DFT results

* bare anatase TiO2(101), surface O atom (bonded to Ti, and to Mo of the adsorbate; 1.1 Å above the adsorbate-free surface's top heavy atom) beside the adsorbed product of the step MoO2Cl* → MoO2* + Cl* (earlier: MoO2Cl2 dissociates at its bond to Cl), coverage 0.86 per nm²: r2SCAN+rVV10 (remark: the product may have lower forms) internuclear distance of the oxygen-titanium bond 2.02 Å, O(surface)-Mo(adsorbate) bond distance 1.79 Å